## monoclinic InGa3AlSb5 (Cm)
r2SCAN+D3(BJ) results
CBM effective mass: 0.03 mₑ

## orthorhombic ordered AlP0.8Sb0.2 (Imm2)
PBEsol results
CBM effective mass: 0.32 mₑ

## Be2HgZnSe4 (Cm)
PBEsol results
CBM effective mass: 0.10 mₑ

## trigonal MgPb2S2Se (P3m1)
EV93 results
CBM effective mass: 0.32 mₑ

## cubic Zr4Au4AlGa3 (P-43m)
HSE06 results
CBM effective mass: 0.36 mₑ

## triclinic Te5S (P1)
r2SCAN+D3(BJ) results
CBM effective mass: 0.13 mₑ

## tetragonal Y2NbVO8 (I-4m2)
HSE06 results
CBM effective mass: 1.27 mₑ

## monoclinic Ba4Sr2N3H3 (C2/m)
PBEsol results
remark: doubtful
CBM effective mass: 0.53 mₑ

## Mg3CdSn2O8 (Pm)
TASK results
CBM effective mass: 0.36 mₑ

## monoclinic BeCu2GeS4 (C2)
PBEsol+U results
remark: doubtful
CBM effective mass: 0.39 mₑ

## monoclinic Ba4SbBr5 (C2/m)
PBEsol results
CBM effective mass: 0.70 mₑ

## monoclinic Na3LiMn2Br4Cl4 (Pm)
r2SCAN results
remark: doubtful
CBM effective mass: 2.06 mₑ

## rhombohedral Rb2InBiBr6 (R3)
HLE16 results
CBM effective mass: 0.66 mₑ

## triclinic Ca10N4Se3S (P1)
vdW-DF3-opt2 results
CBM effective mass: 0.30 mₑ

## orthorhombic BaTaNO2 (Imma)
vdW-DF3-opt1 results
CBM effective mass: 0.32 mₑ

## monoclinic TeSe2 (C2), two-dimensional crystal, N = 2 layers
HSE06+D3 results
CBM effective mass: 0.64 mₑ

## orthorhombic BaLaNO (Pca21)
r2SCAN results
CBM effective mass: 0.45 mₑ

## Mg2CdZnSe4 (I-42m)
PBEsol results
CBM effective mass: 0.13 mₑ

## orthorhombic ferric arsenate (Pmn21)
r2SCAN results
remark: not the ground state
CBM effective mass: 3.08 mₑ

## triclinic ZrS2IBr (P-1)
LDA results
CBM effective mass: 1.96 mₑ

## rhombohedral germanium monoselenide (R-3m), two-dimensional crystal, N = 2 layers
WC results
CBM effective mass: 0.14 mₑ

## orthorhombic AGSe (Pna21)
HSE06 results
CBM effective mass: 0.12 mₑ

## monoclinic ordered AlAs0.75Sb0.25 (Pm)
r2SCAN results
CBM effective mass: 0.16 mₑ

## Ge4Bi2TaNbO12 (P1)
r2SCAN+rVV10 results
CBM effective mass: 1.47 mₑ

## monoclinic K4TlInCl6 (C2/m)
LDA results
CBM effective mass: 0.59 mₑ

## hexagonal molybdenum ditelluride (P-6m2)
rVV10 results
CBM effective mass: 0.59 mₑ

## rhombohedral Bi2SSe2 (R3m), two-dimensional crystal, N = 2 layers
r2SCAN+rVV10 results
CBM effective mass: 0.14 mₑ

## orthorhombic Ta2SbO7F (Cmmm)
r2SCAN results
CBM effective mass: 0.33 mₑ

## tetragonal Cs2AuH5 (I4mm)
HSEsol results
CBM effective mass: 0.76 mₑ

## monoclinic RhTeCl (C2/m), two-dimensional crystal, number of layers: 1
HSEsol results
CBM effective mass: 0.41 mₑ

## trigonal CaMgTe2O8 (P-3m1)
vdW-DF3-opt1 results
CBM effective mass: 0.39 mₑ

## monoclinic Zr4Pd4SnGeSi2 (Pm)
r2SCAN+rVV10 results
CBM effective mass: 0.65 mₑ